Computed values

| crystal | space group | case | method | remark | result |
|---|---|---|---|---|---|
| cubic MgZrRh2 | Fm-3m | - | phonons alone in PBEsol, at 300 K | - | mean free path of electrons at 300 K 24.5 nm |
| Tl2Ni3S4 | Fmmm | - | r²SCAN | without LO-TO splitting | highest zone-center phonon frequency 376 cm⁻¹ |
| trigonal ordered LiI0.5Cl0.5 | P3m1 | - | r2SCAN+rVV10 | - | volume 25.9 Å³ per atom |
| tetragonal CoBe2 | I4/mmm | temperature: 300 | PET-OMAD, anharmonic (SCPH), static frequency at 300 K (on a structure that the potential relaxed and DFT didn't) | - | static frequency of the lowest optical mode at Γ at 300 K by SCPH in a learned potential 424 cm⁻¹ |